Calculated properties

According to transition-state theory on rev-vdW-DF2//r2SCAN+rVV10 (no better than guessing on published processes), the initial uptake of tetrakis(tert-butoxo)hafnium after the inhibitor acetylacetone (enol) (100 Pa; a full layer wherever it stays) on clean Cu(111) vs. a-Si3N4, σ(NH2) = 4.3 nm⁻², σ(NH) = 4.3 nm⁻² (P_prec = 10 Pa) (remark: this method missed its lab check on sticking probabilities; first steps on ideal surfaces, not a film's selectivity; one patch of a glass that a learned potential made; the slab has a lower form; this approach missed its lab check on selectivity; uptake on Cu(111) may be too high) has a log10 of the uptake rate on Cu(111) over that on Si3N4 (150 °C) of -2.0.